free-standing TiO2 in the rutile structure (P42/mnm, (101) slab, thickness = 6 cation layers) (2×1 surface cell of 50 Å², each face with 1 units of 3 O exchanged for 2 N) was studied in r²SCAN+rVV10 (remark: not checked against measurements), where its mean cation–N bond length for 3-coordinate N at the surface equals 1.89 Å, its average Bader charge of 3-fold coordinated surface N equals -1.38 e, its mean cation–O bond length for 2-coordinate O at the surface equals 1.82 Å, its average Bader charge of 2-fold coordinated surface O equals -1.08 e, its mean cation–O bond length for 3-coordinate O at the surface equals 1.94 Å and its average Bader charge of 3-fold coordinated surface O equals -1.19 e.